DFT results

DFT-r2SCAN run on cubic Ti3PS3 (space group I4132) finished: electrons per atom (filled shells, Ti 3d) = 2.8, band centre from the Fermi level (filled shells, Ti 3d) = -3.25 eV, electrons per atom (filled shells, P 3p) = 3.8, band centre from the Fermi level (filled shells, P 3p) = -4.49 eV, electrons per atom (filled shells, S 3p) = 4.6, band centre from the Fermi level (filled shells, S 3p) = -4.05 eV
DFT-r2SCAN run on Pd20Sb7 (space group R-3) finished: electrons per atom (filled shells, Pd 4d) = 9.4, band centre from the Fermi level (filled shells, Pd 4d) = -2.94 eV, electrons per atom (filled shells, Sb 5s) = 1.5, band centre from the Fermi level (filled shells, Sb 5s) = -10.38 eV, electrons per atom (filled shells, Sb 5p) = 3.2, band centre from the Fermi level (filled shells, Sb 5p) = -4.51 eV
DFT-r2SCAN run on NZP-type rubidium zirconium phosphate finished: electrons per atom (filled shells, Rb 4p) = 6.0, band centre from the valence band top (filled shells, Rb 4p) = -8.30 eV, electrons per atom (filled shells, Zr 4d) = 1.7, band centre from the valence band top (filled shells, Zr 4d) = -3.89 eV, electrons per atom (filled shells, P 3p) = 1.0, band centre from the valence band top (filled shells, P 3p) = -4.98 eV
DFT-r2SCAN run on Er2CdS4 spinel finished: electrons per atom (filled shells, Er 5d) = 1.8, electrons per atom (filled shells, Cd 4d) = 10, band centre from the valence band top (filled shells, Cd 4d) = -7.57 eV, electrons per atom (filled shells, S 3p) = 4.9, band centre from the valence band top (filled shells, S 3p) = -1.74 eV
DFT-r2SCAN run on monoclinic SrGaGe3 (space group P21/m) finished: electrons per atom (filled shells, Ge 4p) = 3.0, band centre from the Fermi level (filled shells, Ge 4p) = -3.23 eV
DFT-r2SCAN run on tetragonal Nb5Pt4Cu (space group P4/mmm) finished: electrons per atom (filled shells, Nb 4d) = 4.3, band centre from the Fermi level (filled shells, Nb 4d) = -2.46 eV, electrons per atom (filled shells, Pt 5d) = 8.8, band centre from the Fermi level (filled shells, Pt 5d) = -4.18 eV, electrons per atom (filled shells, Cu 3d) = 9.6, band centre from the Fermi level (filled shells, Cu 3d) = -3.45 eV
DFT-r2SCAN run on tetragonal Sc5Mg2Ir2Au (space group P4/mbm) finished: electrons per atom (filled shells, Sc 3d) = 1.9, band centre from the Fermi level (filled shells, Sc 3d) = -2.00 eV, electrons per atom (filled shells, Ir 5d) = 8.2, band centre from the Fermi level (filled shells, Ir 5d) = -2.90 eV, electrons per atom (filled shells, Au 5d) = 9.6, band centre from the Fermi level (filled shells, Au 5d) = -5.29 eV
r2SCAN+rVV10 run on Cs2VAs2 (space group Ibam) finished: electrons per atom (filled shells, As 4p) = 4.2, band centre from the valence band top (filled shells, As 4p) = -1.79 eV
DFT-r2SCAN run on orthorhombic La2IrPt (space group Amm2) finished: electrons per atom (filled shells, Pt 5d) = 8.9, band centre from the Fermi level (filled shells, Pt 5d) = -3.48 eV
DFT-r2SCAN run on orthorhombic Pt14AuIn (space group Amm2) finished: electrons per atom (filled shells, In 5p) = 2.2, band centre from the Fermi level (filled shells, In 5p) = -4.94 eV
DFT-r2SCAN run on orthorhombic Fe2CoAl2B2 (space group Cmmm) finished: electrons per atom (filled shells, Fe 3d) = 6.8, band centre from the Fermi level (filled shells, Fe 3d) = -3.05 eV, electrons per atom (filled shells, Co 3d) = 8.1, band centre from the Fermi level (filled shells, Co 3d) = -2.28 eV, electrons per atom (filled shells, Al 3p) = 2.3, band centre from the Fermi level (filled shells, Al 3p) = -4.73 eV
r2SCAN+rVV10 run on monoclinic C5H3N2S2 (space group P21) finished: electrons per atom (filled shells, S 3p) = 3.4, band centre from the valence band top (filled shells, S 3p) = -5.27 eV